Computed values

r2SCAN+rVV10 on rev-vdW-DF2 geometries run on unmodified tungsten (110), ordered monolayer of the thiol C11H25NS (R-SH → RS* + ½ H2, R = 11-aminoundecyl) (remark: not checked against measurements; a small difference, which magnifies errors) finished: reaction energy per additional molecule as coverage goes from 3.54 to 4.04 nm⁻² (negative if favourable) = -3.7 eV, reaction energy per additional molecule as coverage goes from 4.04 to 4.72 nm⁻² (negative if favourable) = -3.0 eV
ωB97M-V/C-PCM//B3LYP-D4 run on rupture of the Si-N bond of Si(NH2)F2-N(SiH3)2 (cluster model of silicon nitride) in aqueous solution by the anion HO2⁻ with its O-O bond kept, microsolvated by 3 extra waters, 1 mol/L etchant, associative route (remark: this method missed its lab check; probably overstates the barrier, as another protonated group would leave first; ωB97M-V's Si-N barriers are far below those from measured etch rates) finished: Gibbs free energy barrier at 25 °C (largest rise from the reactants or any preceding minimum) = 56.9 kJ/mol, log₁₀(k_TST/s⁻¹) per bond (25 °C, [etchant] = 1 M) = 2.8
r2SCAN+rVV10 run on Ru(0001), with a quarter layer of O in hcp hollows (2×2), band of the antisymmetric deformation of CH3 bonded to C (2 modes per cell) at the reacting site after the step Pt(MeCp)Me3 → Pt(MeCp)Me2* + Me*, 1.0 nm² cell (remark: not checked against measurements; the product may have lower forms) finished: IIR per cell (E ⊥ surface) = 11 km/mol
HSE06+rVV10 on r2SCAN+rVV10 geometries run on single strontium adatom on suspended monolayer GaSe without defects (remark: the same calculation in r2SCAN+rVV10 missed its lab check) finished: E_bind at the most favourable binding site, free-atom reference, positive when bound = 1.55 eV, saddle-point energy for passing through, measured from the free-atom limit = 0.52 eV
r2SCAN+rVV10 run on clean rutile TiO2(110) surface, reaction Ti(SCH3)* + CH3SH(g) → Ti(SCH3)2* + H* (on O) at a top Ti atom (originally bonded to 5 O), simulation cell with a 1.15 nm² cross-section parallel to the surface (remark: not checked against measurements; a state may be metastable; sensitive to the slab's thickness) finished: reaction energy of the ligand uptake step = -0.39 eV
DD-r2SCAN + one-dimensional multiphonon theory with HSE06 coupling run on alpha-Al2O3, Si_Al-H_i complex, μ_tot(q = +2) = 0 μB, μ_tot(q = +1) = 1 μB (remark: it has rearranged away from the named sites; one charge is never the lowest (negative U); the pair isn't bound at some charges; one vibration describes it poorly; from an extrapolated curve; other routes probably dominate; such values missed their lab check badly, and real capture can be far faster) finished: direct NMP electron capture cross section, 300 K, charge state +2 = 8.4e-15 cm²
PBEsol on HSE06 geometries run on zinc blende AsGa, N_As-O_As complex, charge 0, spin 1/2, about Cs symmetry, nucleus: Ga with 1 N at 2.03 Å and 3 As at 2.48 to 2.50 Å, 3.38 Å from the atom with the most spin (remark: this charge is never the stable one; the isotropic part lacks core polarization) finished: Fermi contact term for ⁶⁹Ga = 89.1 MHz, b(⁶⁹Ga) (axial hf term, A∥ = a + 2b) = 3.95 MHz
r²SCAN run on NbC (space group Fm-3m), Zn migration by the vacancy mechanism, on Nb's site, paired with a vacancy of Nb finished: QTAIM (Bader) net atomic charge of Zn at the saddle point = 0.91 e, m_Zn at the TS = 0 μ_B, relaxation volume at the saddle point = 4.0 Å³, closest Zn-C contact in the saddle-point configuration = 2.01 Å, closest Zn-Nb contact in the saddle-point configuration = 2.60 Å
HSE06-D3(BJ) on r2SCAN+rVV10 geometries run on ZrSSe (S-Zr-Se from the bottom) on SnS2 bilayer in AbC AbC stacking, sites labeled bottom to top, uppercase for anions and lowercase for cations, strained to the same lattice parameter (remark: not checked against measurements) finished: electrostatic potential step Δφ across the slab (vacuum above minus below) = -1.4 mV
HSE06 on r2SCAN+rVV10 geometries run on 5-layer stack of MoSe2 in AbA BcB CaC AbA CaC stacking, site letters run upward through the stack, cations lowercase and anions uppercase (remark: not checked against measurements) finished: conduction band minimum at 0.56 of the way along Γ–K relative to the top vacuum level = -3.929 eV, contribution of layer 1 from the bottom to the conduction band minimum = 22 %, contribution of layer 2 from the bottom to the conduction band minimum = 38 %, contribution of layer 3 from the bottom to the conduction band minimum = 26 %, contribution of layer 4 from the bottom to the conduction band minimum = 10 %, contribution of layer 5 from the bottom to the conduction band minimum = 3 %
r2SCAN+rVV10 run on NH2/NH-terminated β-Si3N4(0001) (6.0 NH2/nm², 6.0 NH/nm²), etch step (*N)2(*NH)SiCl + HF(g) + H2O(g) → (*N)2SiClF···*NH2 + H2O(g) (HF adding across the Si-N back bond (to *NH), with H2O as the proton's relay), computational cell spanning 1.50 nm² in the surface plane (remark: not checked against measurements) finished: ΔE_ads of the co-adsorbed reactant pair (negative if favorable) = -1.47 eV, ΔEr for the most favorable site identified (isolated reactants → isolated products) = 0.12 eV, E(adsorbed products) − E(separated reactants) = -0.03 eV
HSE06 run on paraguanajuatite (Bi2Se3), H_i, chemical potentials referenced to the elemental phases (remark: a lower state may be missing; not checked against measurements) finished: energy of defect formation with the Fermi level at the gap centre = 0.34 eV, stable charge state q at midgap EF = 1 e, defect formation energy at the valence band maximum (q = +1) = -0.08 eV
rev-vdW-DF2 run on SiH2Cl2 on Co/Si-terminated CoSi(100) + 1.3 iPr-amd/nm² precoverage, 1.56 nm² cell, iPr-amd: N,N'-diisopropylacetamidinate (remark: it may split as it lands) finished: minimum bond length from adsorbed-species silicon to surface cobalt = 2.18 Å, minimum bond length from adsorbed-species hydrogen to surface cobalt = 1.53 Å, minimum bond length from adsorbed-species chlorine to surface cobalt = 2.35 Å, maximum Cl-Si bond length within the adsorbate = 2.29 Å, maximum Si-H bond length within the adsorbate = 1.86 Å
r2SCAN+rVV10 run on the (100) surface of body-centred tetragonal (P42/mnm) AlN, with water at a chemical potential of -1.5 eV from a free molecule's energy at 0 K, lowest termination found (remark: not checked against measurements) finished: adsorbed water coverage = 9.2 H2O per nm²
rev-vdW-DF2//r2SCAN+rVV10 run on MoF6/hydroxylated m-HfO2(001), bridging OH density 7.6 nm⁻², coverage 0.95 per nm², reacted: split into MoOF5 (with O from the surface, on Hf) and F (on Hf), 1 Mo-F bond opened (remark: not checked against measurements; other products may be lower) finished: reactive adsorption energy from the gas (negative if exothermic) = -2.59 eV
GGA-PBEsol run on α-cristobalite SiO2(101) with a single-silanol density of 4.9 nm⁻², band of the Si-O stretch of OH bonded to Si and Ta (mixed with the Si-O stretch of OH bonded to Si; one mode per cell) at the reacting site before the step Ta-O-H* + HfCl4 → Ta-O-HfCl3* + HCl (earlier: TaCl5 binds at O-H and loses Cl as HCl, then H2O replaces the grafted group's Cl with OH, releasing HCl (four times)), cell covering 1.6 square nanometres (remark: not checked against measurements; rough, from few k-points) finished: in-plane IR intensity per cell (x + y) = 570 km/mol